Relaxed structures from a DFT study of a Ga vacancy near the interface of SiO2 on the polar faces of Al0.25Ga0.75N

They can include metastable forms and reference structures, such as a clean host or a free molecule. Learned potentials proposed many of the starting structures, and made any amorphous part.

A periodic cell (Al20Ga58H6N75O73Si33, charge +1), relaxed in r2SCAN:
265
Lattice="11.4786 0 0 -0.4415 11.4701 0 0.8757 -0.6175 24.9292" pbc="T T T"
N 2.273 8.822 0.448
N 8.464 7.159 0.492
N 4.587 11.042 0.607
N 9.365 4.135 0.705
N 3.257 5.695 0.737
N 0.125 6.431 0.716
N 5.39 7.902 0.703
N 6.204 4.869 0.762
N 7.747 10.295 0.849
N 1.847 0.394 0.863
N 7.187 1.877 0.889
N 0.993 3.372 0.863
N 10.723 9.543 0.854
N 10.334 1.109 0.951
N 4.092 2.671 0.968
Ga 10.256 7.693 1.249
Ga 4.06 9.273 1.23
Ga 3.705 0.822 1.331
Ga 7.993 5.39 1.262
Ga 1.885 7.016 1.276
Ga 7.184 8.488 1.32
Al 1.022 10.042 1.286
Ga 6.758 0.056 1.369
Ga 8.975 2.369 1.427
Ga 2.743 3.951 1.442
Ga 11.118 4.681 1.35
Al 4.98 6.148 1.394
Al 9.447 10.827 1.448
Al 0.558 1.631 1.469
Ga 5.869 3.145 1.512
N 10.227 7.696 3.238
N 4.063 9.2 3.242
N 1.054 9.959 3.215
N 6.73 0.057 3.322
N 3.68 0.827 3.307
N 0.583 1.619 3.339
N 11.122 4.664 3.302
N 7.987 5.43 3.261
N 4.957 6.195 3.299
N 1.922 6.987 3.274
N 7.114 8.462 3.277
N 9.396 10.761 3.325
N 8.928 2.375 3.378
N 5.858 3.18 3.429
N 2.754 3.971 3.38
Ga 1.903 0.301 3.896
Ga 10.283 1.085 3.939
Ga 9.342 4.188 3.933
Al 6.268 4.952 3.931
Al 3.211 5.721 3.924
Ga 0.114 6.452 3.892
Ga 8.463 7.202 3.915
Al 5.38 7.964 3.887
Al 2.335 8.733 3.894
Ga 10.734 9.477 3.885
Ga 7.615 10.247 3.943
Ga 4.529 10.993 3.938
Ga 7.154 1.844 3.98
Ga 4.067 2.629 3.96
Ga 0.978 3.411 3.97
N 1.882 0.31 5.848
N 6.26 4.951 5.83
N 3.171 5.722 5.835
N 5.37 8.001 5.81
N 2.349 8.701 5.824
N 10.714 9.482 5.848
N 10.272 1.057 5.88
N 7.122 1.808 5.923
N 4.045 2.625 5.905
N 0.924 3.416 5.916
N 9.374 4.184 5.889
N 0.12 6.408 5.883
N 8.458 7.227 5.885
N 7.566 10.287 5.915
N 4.548 10.979 5.914
Ga 8.931 2.347 6.421
Al 1.865 6.947 6.437
Al 6.707 0.061 6.523
Ga 3.647 0.811 6.499
Ga 0.558 1.588 6.494
Ga 5.827 3.167 6.488
Ga 2.714 3.929 6.487
Al 11.103 4.658 6.489
Ga 8.01 5.437 6.519
Ga 4.944 6.222 6.518
Ga 10.246 7.706 6.476
Ga 7.119 8.496 6.548
Al 4.084 9.224 6.471
Ga 1.009 9.994 6.464
Ga 9.366 10.741 6.501
N 8.936 2.296 8.326
N 1.848 6.906 8.34
N 6.703 0.102 8.449
N 3.611 0.859 8.449
N 5.787 3.216 8.447
N 2.722 3.881 8.444
N 11.054 4.608 8.414
N 10.214 7.719 8.435
N 4.119 9.184 8.374
N 1.02 10.044 8.43
N 0.579 1.543 8.454
N 7.953 5.413 8.484
N 4.978 6.221 8.523
N 9.357 10.712 8.475
N 7.082 8.49 8.56
Ga 2.33 8.699 8.943
Al 1.897 0.322 9.043
Ga 10.25 1.055 9.006
Ga 7.159 1.912 8.983
Al 4.053 2.638 8.954
Ga 9.266 4.055 8.994
Ga 11.529 6.41 8.964
Ga 0.936 3.359 9.075
Ga 3.192 5.654 9.068
Ga 8.453 7.199 9.108
Ga 10.746 9.479 9.07
Ga 7.553 10.314 9.139
Ga 4.499 10.993 9.1
Al 6.231 4.938 9.151
Al 5.348 7.979 9.173
N 7.479 2.497 10.825
N 4.065 2.658 10.813
N 8.658 3.626 10.844
N 10.279 1.016 10.941
N 11.562 6.441 10.888
N 2.316 8.575 10.877
N 1.895 0.353 10.978
N 4.349 10.897 10.98
N 0.872 3.292 11.055
N 6.193 4.991 11.144
N 3.115 5.649 11.074
N 8.487 7.129 11.076
N 10.88 9.455 11.063
N 5.281 8.024 11.164
N 7.783 10.177 11.161
Al 1.803 6.89 11.308
Ga 3.764 0.876 11.377
Al 0.525 1.495 11.588
Ga 5.791 3.127 11.592
Ga 8.085 5.304 11.627
Al 3.892 9.289 11.64
Ga 1.208 9.996 11.572
Ga 9.596 10.711 11.568
Ga 2.739 3.811 11.696
Ga 7.124 8.377 11.719
Al 8.964 2.018 11.769
Ga 11.41 4.772 11.79
Ga 4.867 6.207 11.842
Ga 10.275 7.674 11.753
O 7.168 11.096 12.212
O 9.7 5.126 12.815
O 5.381 2.043 13.053
O 2.581 9.706 13.098
O 11.748 0.954 13.225
H 2.732 3.593 13.198
H 10.437 7.88 13.259
O 0.625 5.425 13.411
O 9.246 1.952 13.452
O 7.46 8.809 13.482
O 4.982 6.047 13.668
Si 7.61 10.38 13.719
O 9.234 10.9 13.759
Si 10.377 0.983 14.07
Si 10.677 5.339 14.176
Si 5.4 2.506 14.599
O 6.627 3.592 14.661
O 3.566 7.932 14.706
Si 3.011 9.434 14.677
O 4.226 10.486 14.825
O 3.956 3.07 15.021
O 10.52 4.004 15.048
Si 4.221 6.483 15.021
O 6.808 10.886 15.003
O 10.321 6.595 15.123
O 2.982 5.461 15.342
O 10.781 1.438 15.567
Si 5.804 -0.279 15.728
O 5.689 1.318 15.653
O 1.384 3.203 15.695
O 7.966 5.67 15.665
Si 2.843 3.912 15.818
O 1.882 9.578 15.813
Si 11.294 2.945 15.993
Si 7.332 4.186 15.987
Si 9.117 6.715 16.198
O 5.178 6.631 16.356
O 8.752 8.295 16.398
O 8.382 3.134 16.61
O 10.951 9.764 16.649
O 6.153 4.346 17.086
Si 0.99 9.444 17.17
O 5.123 10.674 17.235
Si 9.494 9.439 17.301
O 3.182 3.861 17.373
O 10.805 3.157 17.528
O 8.518 10.724 17.527
Si 5.733 5.803 17.663
O 9.597 6.199 17.652
O 1.067 7.977 17.901
Si 9.238 3.022 17.995
O 1.509 10.573 18.226
O 7.083 6.343 18.424
O 9.021 1.607 18.713
Si 5.447 -0.373 18.818
Si 3.26 4.668 18.752
O 4.565 5.641 18.756
O 9.872 8.946 18.798
Si 8.511 0.09 18.883
O 1.958 5.617 18.928
Si 8.577 5.812 18.863
O 4.499 0.94 18.992
O 8.722 4.196 18.995
O 6.943 0.084 19.172
Si 1.454 7.122 19.259
Si 1.746 -0.331 19.749
O 4.512 9.805 19.694
O 3.445 3.473 19.806
O 2.132 1.229 19.92
O 2.684 7.908 19.939
Si 3.629 1.882 20.021
Si 9.992 9.864 20.145
O 11.254 10.862 20.15
O 9.032 6.509 20.231
O 8.718 10.842 20.183
O 11.674 6.925 20.287
Si 3.354 9.182 20.681
O 2.241 10.351 20.8
Si 10.267 7.149 21.062
O 10.077 8.744 21.287
O 4.404 1.864 21.431
O 5.756 -0.3 22.105
O 3.667 8.67 22.202
Si 5.242 1.138 22.584
O 10.119 6.474 22.56
O 1.578 7.294 23.214
O 6.135 8.619 23.19
O 5.323 4.154 23.256
O 11.454 4.271 23.308
O 6.443 1.909 23.365
O 10.169 1.903 23.396
O 8.759 4.102 23.395
O 2.728 4.677 23.356
O 7.386 6.242 23.396
O 1.511 0.859 23.504
O 4.658 6.585 23.544
O 8.73 8.317 23.549
Si 2.715 8.373 23.516
O 8.18 -0.577 23.575
O 2.019 9.854 23.645
O 10.315 10.334 23.631
Ga 5.994 10.356 23.555
O 4.09 0.684 23.711
Ga 6.998 3.69 23.738
Ga 1.173 5.566 23.689
Si 8.947 6.731 23.67
Si 10.184 3.448 23.814
Ga 11.249 0.578 23.898
Si 4.177 5.052 23.862
Si 6.131 7.21 23.852
Si 2.698 -0.062 24.026
Si 8.84 9.838 24.005
H 8.028 1.231 24.792
H 1.899 2.744 24.767
H 11.54 9.015 24.761
H 5.045 2.092 24.883

A periodic cell (Al20Ga58H6N75O73Si33, charge +2, net moment 1 μB), relaxed in r2SCAN:
265
Lattice="11.4786 0 0 -0.4415 11.4701 0 0.8757 -0.6175 24.9292" pbc="T T T"
N 2.29 8.816 0.436
N 8.477 7.151 0.503
N 4.608 11.04 0.592
N 9.389 4.132 0.691
N 6.227 4.865 0.747
N 3.28 5.692 0.72
N 0.146 6.425 0.7
N 5.407 7.903 0.69
N 1.018 3.369 0.849
N 10.74 9.538 0.85
N 1.869 0.394 0.854
N 10.358 1.107 0.943
N 7.211 1.876 0.876
N 4.119 2.668 0.946
N 7.767 10.297 0.862
Ga 8.014 5.377 1.248
Ga 10.278 7.686 1.224
Ga 4.078 9.272 1.202
Ga 3.727 0.823 1.3
Ga 11.142 4.677 1.329
Ga 1.908 7.01 1.25
Ga 7.201 8.487 1.306
Al 1.042 10.042 1.26
Ga 6.776 0.058 1.35
Ga 9 2.368 1.403
Ga 2.773 3.947 1.415
Al 5.005 6.144 1.369
Al 9.471 10.829 1.437
Al 0.582 1.629 1.451
Ga 5.893 3.142 1.491
N 10.261 7.693 3.218
N 4.091 9.194 3.222
N 1.087 9.956 3.195
N 6.762 0.058 3.319
N 3.71 0.826 3.284
N 0.614 1.614 3.325
N 11.158 4.662 3.288
N 8.021 5.419 3.253
N 4.993 6.186 3.281
N 1.958 6.983 3.255
N 7.146 8.456 3.275
N 9.429 10.766 3.327
N 8.961 2.377 3.359
N 5.894 3.174 3.412
N 2.796 3.964 3.359
Ga 10.774 9.47 3.848
Ga 1.936 0.296 3.867
Ga 10.314 1.1 3.918
Ga 4.108 2.622 3.936
Ga 1.021 3.407 3.935
Ga 9.381 4.181 3.916
Al 6.304 4.942 3.912
Al 3.246 5.716 3.894
Ga 0.153 6.453 3.86
Ga 8.505 7.189 3.881
Al 5.404 7.954 3.851
Al 2.366 8.729 3.868
Ga 7.647 10.245 3.909
Ga 4.55 10.987 3.898
Ga 7.196 1.85 3.956
N 1.922 0.302 5.828
N 6.311 4.931 5.823
N 3.217 5.717 5.81
N 5.396 7.983 5.783
N 2.385 8.7 5.809
N 10.761 9.478 5.818
N 10.307 1.082 5.876
N 7.18 1.81 5.909
N 4.106 2.61 5.89
N 0.985 3.412 5.879
N 9.43 4.177 5.881
N 0.167 6.421 5.854
N 8.512 7.207 5.861
N 7.607 10.277 5.927
N 4.575 10.969 5.876
Al 6.716 0.073 6.443
Ga 2.774 3.917 6.444
Al 11.174 4.665 6.44
Al 1.912 6.943 6.41
Ga 7.151 8.445 6.445
Al 4.118 9.219 6.438
Ga 1.047 9.992 6.446
Ga 9.444 10.754 6.416
Ga 3.685 0.801 6.475
Ga 0.611 1.593 6.458
Ga 8.967 2.366 6.451
Ga 5.883 3.147 6.486
Ga 8.064 5.418 6.502
Ga 4.989 6.197 6.486
Ga 10.296 7.71 6.452
N 11.175 4.636 8.336
N 1.915 6.905 8.323
N 4.162 9.173 8.349
N 6.72 0.08 8.378
N 3.666 0.834 8.432
N 0.635 1.542 8.416
N 8.964 2.345 8.394
N 2.813 3.865 8.395
N 10.259 7.747 8.424
N 1.04 10.042 8.429
N 9.418 10.734 8.431
N 5.871 3.163 8.472
N 8.019 5.404 8.473
N 5.052 6.184 8.5
N 7.115 8.45 8.515
Ga 7.612 10.267 8.671
Al 4.112 2.611 8.945
Ga 0.106 6.431 8.933
Ga 2.366 8.706 8.907
Al 1.946 0.319 9.021
Ga 10.306 1.077 8.97
Ga 7.205 1.847 9.02
Ga 1.029 3.363 9.013
Ga 9.415 4.139 8.996
Ga 3.259 5.63 9.02
Al 6.309 4.891 9.136
Ga 8.514 7.185 9.079
Al 5.372 7.946 9.116
Ga 10.765 9.502 9.102
Ga 4.534 10.968 9.096
N 4.093 2.636 10.795
N 2.337 8.581 10.838
N 10.341 1.124 10.877
N 9.45 4.1 10.917
N 11.589 6.475 10.868
N 1.942 0.343 10.963
N 7.346 1.843 11.045
N 0.996 3.312 10.979
N 3.179 5.64 11.029
N 8.514 7.19 11.036
N 4.384 10.869 10.989
N 6.316 4.84 11.113
N 5.281 7.962 11.122
N 10.838 9.544 11.13
Al 1.847 6.874 11.19
Ga 3.802 0.866 11.4
N 7.465 0.511 11.473
Al 0.619 1.563 11.5
Ga 11.206 4.674 11.537
Al 9.136 2.398 11.561
Al 3.895 9.262 11.637
Ga 1.249 9.989 11.575
Ga 5.799 3.002 11.651
Ga 2.763 3.812 11.67
Ga 8.154 5.322 11.677
Ga 7.059 8.18 11.676
Ga 4.92 6.083 11.814
Ga 10.307 7.706 11.775
Ga 9.937 10.999 11.893
O 7.174 0.454 12.83
O 7.639 9.415 12.815
O 11.673 0.777 13.085
O 5.125 2.116 13.128
O 2.549 9.679 13.087
H 2.775 3.709 13.19
O 9.478 2.282 13.257
O 11.411 5.173 13.268
H 10.416 7.854 13.291
O 8.729 5.353 13.38
O 5.078 6.147 13.637
Si 7.477 10.726 13.709
O 9.541 -0.269 13.764
Si 10.383 1.215 14.019
Si 10.114 5.31 14.212
Si 5.249 2.47 14.702
O 3.522 7.903 14.683
Si 2.943 9.396 14.689
O 6.428 3.599 14.813
O 4.152 10.452 14.84
Si 4.243 6.479 14.994
O 6.737 10.615 15.11
O 3.771 2.884 15.191
O 10.172 4.072 15.245
O 3.031 5.404 15.188
O 10.142 6.62 15.198
O 10.815 1.573 15.502
O 5.715 1.223 15.619
O 1.203 3.432 15.694
Si 5.736 -0.37 15.775
Si 2.737 3.942 15.833
O 1.807 9.543 15.813
O 7.814 5.668 15.928
Si 11.144 3.103 16.061
Si 7.178 4.168 16.137
Si 9 6.739 16.33
O 5.124 6.623 16.373
O 8.624 8.328 16.496
O 8.198 3.07 16.745
O 10.873 9.749 16.658
O 6.001 4.337 17.241
Si 0.912 9.431 17.185
O 5.027 10.618 17.275
O 3.039 3.99 17.385
Si 9.423 9.467 17.354
O 10.678 3.156 17.609
O 8.495 10.788 17.584
Si 5.635 5.836 17.74
O 9.52 6.273 17.788
O 1.003 7.965 17.91
Si 9.113 3.035 18.099
O 1.425 10.563 18.242
O 6.97 6.376 18.527
Si 5.383 -0.388 18.849
Si 3.166 4.716 18.8
O 4.43 5.74 18.8
O 9.83 8.986 18.847
O 8.941 1.638 18.86
Si 8.453 0.11 18.955
O 4.443 0.931 18.994
O 1.843 5.613 19.03
Si 8.47 5.855 18.961
O 8.612 4.237 19.071
O 6.878 0.071 19.184
Si 1.366 7.136 19.291
O 4.457 9.792 19.721
Si 1.688 -0.319 19.766
O 3.418 3.477 19.789
O 2.089 1.239 19.926
Si 3.588 1.887 20.023
O 2.596 7.922 19.968
Si 9.938 9.895 20.198
O 11.198 10.897 20.198
O 8.921 6.544 20.336
O 11.58 6.966 20.304
O 8.648 10.849 20.251
Si 3.292 9.185 20.694
O 2.19 10.365 20.818
Si 10.198 7.182 21.103
O 10.017 8.775 21.342
O 4.379 1.867 21.427
O 5.778 -0.286 22.076
O 3.653 8.682 22.206
Si 5.245 1.142 22.562
O 10.13 6.486 22.597
O 5.341 4.162 23.232
O 1.576 7.289 23.213
O 6.134 8.619 23.17
O 11.473 4.254 23.288
O 2.742 4.672 23.344
O 6.442 1.913 23.351
O 10.174 1.891 23.396
O 8.777 4.103 23.388
O 7.39 6.23 23.396
O 1.526 0.86 23.496
O 4.665 6.59 23.534
Si 2.712 8.367 23.516
Ga 6.009 10.359 23.521
O 8.195 -0.579 23.584
O 8.708 8.306 23.59
O 10.329 10.32 23.647
O 4.109 0.66 23.699
Ga 7.013 3.691 23.712
Ga 1.183 5.557 23.663
Si 8.946 6.72 23.688
O 2.003 9.843 23.664
Si 10.2 3.44 23.797
Si 4.193 5.052 23.84
Si 6.139 7.212 23.834
Ga 11.264 0.57 23.881
Si 2.708 -0.069 24.014
Si 8.851 9.833 24.013
H 8.052 1.226 24.779
H 1.923 2.74 24.752
H 11.554 9.018 24.757
H 5.086 2.09 24.86

A periodic cell (Al20Ga58H6N75O73Si33, charge +2, net moment 1 μB), relaxed in r2SCAN:
265
Lattice="11.4786 0 0 -0.4415 11.4701 0 0.8757 -0.6175 24.9292" pbc="T T T"
N 8.476 7.166 0.496
N 2.285 8.83 0.46
N 4.602 11.053 0.618
N 9.379 4.144 0.719
N 0.138 6.441 0.732
N 5.401 7.914 0.714
N 6.215 4.881 0.774
N 3.268 5.706 0.753
N 1.863 0.404 0.876
N 7.202 1.889 0.899
N 1.007 3.384 0.875
N 10.738 9.555 0.866
N 7.763 10.305 0.859
N 10.348 1.117 0.96
N 4.107 2.684 0.98
Ga 4.072 9.286 1.233
Ga 3.722 0.835 1.334
Ga 8.005 5.4 1.264
Ga 1.898 7.028 1.285
Ga 10.268 7.704 1.25
Ga 7.199 8.498 1.321
Al 1.036 10.054 1.293
Ga 6.774 0.067 1.37
Ga 8.991 2.379 1.432
Ga 11.131 4.692 1.358
Al 4.993 6.161 1.401
Al 0.572 1.642 1.473
Ga 5.884 3.157 1.519
Ga 2.757 3.963 1.451
Al 9.461 10.838 1.456
N 10.245 7.715 3.248
N 1.071 9.978 3.228
N 6.749 0.075 3.333
N 3.699 0.846 3.319
N 0.6 1.637 3.348
N 11.14 4.682 3.315
N 8.005 5.448 3.27
N 4.973 6.215 3.31
N 1.939 7.007 3.289
N 7.132 8.48 3.285
N 4.079 9.219 3.256
N 9.413 10.779 3.339
N 8.947 2.391 3.39
N 5.877 3.197 3.442
N 2.771 3.989 3.394
Ga 1.92 0.321 3.896
Ga 10.303 1.103 3.944
Ga 9.36 4.206 3.934
Al 6.286 4.972 3.93
Al 3.227 5.742 3.928
Ga 0.132 6.471 3.894
Ga 8.482 7.221 3.915
Al 5.398 7.984 3.888
Al 2.352 8.753 3.901
Ga 10.753 9.494 3.889
Ga 7.633 10.264 3.944
Ga 4.548 11.012 3.938
Ga 7.173 1.86 3.982
Ga 4.085 2.649 3.962
Ga 0.994 3.428 3.974
N 6.282 4.978 5.835
N 3.191 5.75 5.846
N 5.39 8.028 5.821
N 2.368 8.73 5.843
N 1.905 0.338 5.857
N 10.298 1.08 5.894
N 7.145 1.831 5.936
N 4.069 2.652 5.916
N 0.944 3.439 5.927
N 9.396 4.207 5.899
N 0.141 6.433 5.894
N 8.481 7.254 5.892
N 10.738 9.508 5.861
N 7.587 10.311 5.93
N 4.571 11.006 5.929
Ga 8.955 2.371 6.419
Al 1.882 6.974 6.44
Al 6.731 0.086 6.521
Ga 3.666 0.84 6.487
Ga 0.583 1.612 6.502
Ga 5.853 3.195 6.482
Ga 2.733 3.956 6.481
Al 11.125 4.684 6.489
Ga 8.033 5.463 6.512
Ga 4.967 6.248 6.511
Ga 10.27 7.733 6.477
Ga 7.141 8.518 6.545
Al 4.105 9.251 6.467
Ga 1.028 10.028 6.471
Ga 9.389 10.765 6.503
N 8.962 2.319 8.332
N 5.82 3.251 8.45
N 2.745 3.914 8.444
N 11.079 4.638 8.423
N 1.871 6.943 8.355
N 10.244 7.755 8.443
N 4.143 9.231 8.392
N 6.725 0.13 8.479
N 3.644 0.892 8.456
N 0.616 1.57 8.476
N 7.979 5.446 8.482
N 5.004 6.26 8.528
N 1.046 10.094 8.452
N 9.379 10.742 8.488
N 7.104 8.516 8.57
Al 4.083 2.679 8.942
Ga 2.346 8.741 8.929
Ga 10.283 1.083 9.006
Ga 7.188 1.953 8.981
Ga 9.288 4.086 8.98
Ga 0.068 6.439 8.969
Ga 4.515 11.043 9.031
Al 1.943 0.366 9.072
Ga 0.961 3.391 9.077
Al 6.261 4.977 9.141
Ga 3.221 5.685 9.052
Ga 8.484 7.228 9.102
Ga 10.771 9.514 9.079
Ga 7.586 10.329 9.139
Al 5.373 8.012 9.176
N 7.499 2.517 10.842
N 4.106 2.74 10.791
N 8.67 3.66 10.83
N 10.328 1.049 10.942
N 11.599 6.481 10.902
N 2.346 8.647 10.868
N 2.013 0.399 11.038
N 4.278 10.948 10.995
N 0.907 3.325 11.063
N 3.147 5.706 11.063
N 8.532 7.151 11.069
N 10.899 9.505 11.079
N 6.229 5.036 11.15
N 5.304 8.075 11.19
N 7.783 10.192 11.174
Al 1.84 6.948 11.258
Ga 3.844 1.054 11.589
Al 0.572 1.527 11.609
Ga 5.82 3.182 11.576
Ga 8.123 5.336 11.627
Ga 1.216 10.04 11.6
Ga 9.598 10.751 11.588
Ga 2.76 3.883 11.68
Ga 7.173 8.373 11.718
Al 3.89 9.254 11.719
Al 9.034 2.091 11.751
Ga 11.45 4.809 11.805
Ga 10.31 7.71 11.769
Ga 4.89 6.231 11.854
O 7.056 11.025 12.224
O 9.711 5.123 12.795
O 5.217 1.928 12.985
O 2.594 9.731 13.106
O 11.749 0.949 13.229
H 2.796 3.638 13.177
H 10.476 7.901 13.277
O 9.246 1.959 13.434
O 0.617 5.382 13.457
O 7.498 8.768 13.488
O 4.982 6.01 13.67
Si 7.598 10.341 13.722
O 9.209 10.908 13.703
Si 10.364 0.98 14.059
Si 10.654 5.304 14.186
Si 5.297 2.391 14.569
O 6.535 3.47 14.588
O 3.423 7.817 14.61
Si 2.988 9.357 14.685
O 4.3 10.29 14.812
O 3.857 2.936 15.001
O 10.457 3.966 15.042
Si 4.168 6.424 15.003
O 6.827 10.838 15.027
O 10.265 6.564 15.107
O 2.974 5.361 15.325
O 5.612 1.198 15.592
O 10.731 1.401 15.568
O 7.901 5.61 15.578
Si 5.803 -0.388 15.737
O 1.315 3.161 15.698
Si 2.789 3.827 15.822
O 1.878 9.553 15.821
Si 7.246 4.131 15.906
Si 11.226 2.914 16.001
Si 9.041 6.657 16.163
O 5.1 6.652 16.34
O 8.696 8.24 16.385
O 8.285 3.093 16.572
O 10.918 9.694 16.615
O 6.045 4.334 16.97
Si 0.954 9.402 17.168
O 5.082 10.611 17.242
Si 9.46 9.38 17.281
O 3.136 3.773 17.371
O 10.712 3.133 17.52
O 8.483 10.666 17.505
Si 5.663 5.776 17.618
O 9.515 6.114 17.607
O 1.05 7.935 17.89
Si 9.14 2.98 17.965
O 1.456 10.542 18.216
O 7.019 6.292 18.378
O 8.947 1.557 18.666
Si 3.21 4.607 18.74
O 4.511 5.585 18.717
Si 5.405 -0.425 18.828
Si 8.506 5.758 18.837
O 9.851 8.9 18.777
Si 8.468 0.034 18.859
O 1.91 5.56 18.899
O 4.464 0.892 18.996
O 8.614 4.141 18.973
O 6.904 0.023 19.162
Si 1.422 7.068 19.248
Si 1.706 -0.377 19.75
O 4.47 9.753 19.696
O 3.403 3.427 19.805
O 2.108 1.176 19.941
O 2.658 7.834 19.943
Si 3.601 1.838 20.032
Si 9.956 9.822 20.126
O 11.21 10.827 20.143
O 8.989 6.461 20.192
O 8.681 10.797 20.158
O 11.632 6.88 20.264
Si 3.314 9.121 20.677
O 2.187 10.274 20.787
Si 10.221 7.105 21.032
O 10.029 8.699 21.264
O 4.395 1.844 21.43
O 5.762 -0.299 22.109
O 3.654 8.638 22.199
O 10.082 6.446 22.535
Si 5.25 1.14 22.586
O 1.562 7.307 23.241
O 6.133 8.626 23.199
O 5.325 4.154 23.272
O 11.459 4.282 23.32
O 6.452 1.914 23.361
O 10.18 1.909 23.412
O 8.765 4.106 23.415
O 2.733 4.684 23.372
O 7.383 6.245 23.407
O 1.526 0.867 23.519
Si 2.715 8.373 23.526
O 8.195 -0.572 23.586
O 4.662 6.591 23.56
O 8.739 8.318 23.562
O 10.331 10.335 23.634
Ga 6.009 10.365 23.556
O 4.107 0.693 23.727
Ga 7.003 3.694 23.742
Ga 1.18 5.573 23.701
Si 8.946 6.729 23.67
O 2.041 9.864 23.656
Si 10.193 3.454 23.825
Ga 11.261 0.581 23.901
Si 4.183 5.057 23.875
Si 6.133 7.218 23.862
Si 2.714 -0.053 24.038
Si 8.856 9.842 24.011
H 8.044 1.244 24.801
H 1.915 2.758 24.778
H 11.555 9.029 24.773
H 5.058 2.106 24.893
